PBEsol predicts that Zr2CB [No. 123] (cell parameters taken from Zr2CN) has a Θ_D (elastic) of 675.6 K. PBEsol gives ZnCdH2F2 [No. 65] a distance from F to its farthest first-shell neighbor of 1.938 Å. PBEsol predicts that B3Al5N8 [No. 6] has a frequency of the lowest Γ-point optical mode (negative values denote imaginary frequencies) of 151.1 cm⁻¹, an orientationally averaged electronic relative permittivity ε_r,∞ of 4.879 and an orientationally averaged refractive index in the long-wavelength limit of 2.209. PBEsol gives Hf2ZrO6 [No. 21] a computed direct band gap of 4.671 eV. PBE+D3(BJ) predicts that CdZnSeTe [R3m] has a computed VBM–CBM gap of 0.67 eV. HSE06+D3(BJ) gives SnO (stannous oxide) [No. 31] a computed direct band gap of 2.610 eV. Experimentally, SnO (P4/nmm) has a smallest direct gap of 2.27 eV. PBEsol gives Ge2ZnH6 [No. 139] a heat of formation of 0.47 eV/atom. PET-OMat-S (machine-learned potential) gives Al3ScN4 [No. 221] a heat of formation of -1.29 eV/atom. PBE+D3(BJ) gives Ga2In2S3Se [No. 156] (ε_biax = +1.5% in the (0001) plane) a unit cell dimension a of 3.821 Å, a lattice constant c of 15.85 Å, a calculated density of 4.507 g cm⁻³, an average distance from each atom to its closest neighbor of 2.490 Å, a d_min(Ga–first shell) of 2.411 Å and a distance from Ga to its farthest first-shell neighbor of 2.457 Å. PET-MAD-S 1.6 (machine-learned potential) gives HgSrAsBr [No. 25] a frequency of the lowest Γ-point optical mode (negative values denote imaginary frequencies) of 37.59 cm⁻¹. WC gives CuPt [No. 221] (at a pressure of 12 GPa) a DOS within ~0.2 eV of E_F of 1.053 states/eV per atom and an average Fermi velocity of 3.179 10⁵ m/s. HSE06 gives ZrSnO4 [Cmmm] (-1% biaxial strain in the (010) plane) a computed direct band gap of 4.034 eV.